Simulation summary

## As3B2In2Sb in Fmm2, No. 42, at 0.5 GPa
r2SCAN meta-GGA results
unit-cell parameter a: 7.615 Å
b-axis length: 7.706 Å
unit-cell parameter c: 11.73 Å
ρ_calc: 5.767 g/cm3
avg. NN distance r_NN: 2.298 Å
minimum distance from B to its nearest neighbors: 2.140 Å

## AlGe4Ni3Y2 in P-4m2, No. 115
DFT (PBEsol) results
frequency of the lowest Γ-point optical mode (negative values denote imaginary frequencies): 71.09 cm-1

## Mg2Cd4Se2S3Te in Cm
evGW@r2SCAN results
calculated lowest direct bandgap: 2.448 eV

## HfMoPdTi in P4mm, No. 99, +2.4% biaxial strain in the (001) plane
HSE06 hybrid DFT results
DOS near E_F (about ±0.2 eV): 0.500 states/eV per atom
avg. Fermi velocity v_F: 5.490 10⁵ m/s

## Cu8Si in I4/mmm, No. 139
PET-OMAD-S (machine-learned potential) results
frequency of the lowest Γ-point optical mode (negative values denote imaginary frequencies): 130.3 cm-1

## Ta3W5 in R32
HSE06 hybrid DFT results
DOS near E_F (about ±0.2 eV): 0.526 states/eV per atom

## Al2CCe2Ru2 in C2/m, No. 12, -1.5% uniaxial strain along [100]
HSEsol results
calculated energy band gap: 0.0 eV

## La2YBiO4Te2 in Amm2
HSE06 hybrid DFT results
calculated energy band gap: 1.7 eV

## Ca2CsP2Rb in P4mm, No. 99
PET-OMat-S (machine-learned potential) results
arithmetic mean of the Voigt and Reuss shear moduli: 10.74 GPa
modulus of elasticity (Hill average): 27.72 GPa
elastic constant C11: 45.48 GPa
elastic constant C12: 8.65 GPa
elastic constant C13: 14.35 GPa
elastic constant C33: 33.29 GPa

## Fe5Mo in P-62m, No. 189
MACE-MPA-0 (machine-learned potential) results
elastic constant C44: 24.68 GPa
Hill-averaged Poisson ratio: 0.415

## Au5CuIn2 in Pmm2, No. 25, +1% biaxial strain in the (010) plane
MACE-MPA-0 (machine-learned potential) results
E_strain: 0.729 meV/atom
avg. in-plane stress (+ = tension): 0.638 GPa

## Pt8TaZr in Cmmm, No. 65
MACE-MPA-0 (machine-learned potential) results
K_0: 218 GPa

## Hf2PtSe3Te3 in Cm, No. 8
HSE06+D3 results
minimum distance from Pt to its nearest neighbors: 2.522 Å
maximum distance from Pt to its first-shell neighbors: 2.705 Å

## GeLiLuPt in F-43m, No. 216
optB86b-vdW results
K_0: 106 GPa

## Ru3Sn4 in R-3m, No. 166
DFT (PBEsol) results
elastic constant C33: 232.8 GPa
elastic constant C44: 50.27 GPa
Hill-averaged Poisson ratio: 0.347
speed of sound (longitudinal, polycrystalline): 4.691 km/s
aggregate shear-wave velocity V_S: 2.270 km/s
Debye temperature from elastic constants: 288.7 K

## Ba2PbTe3 in P-3m1, No. 164, +2% biaxial strain in the (0001) plane
DFT (PBEsol) results
remark: doubtful: two programs disagree under PBEsol
hole effective mass (harmonic mean over directions): 1.387 mₑ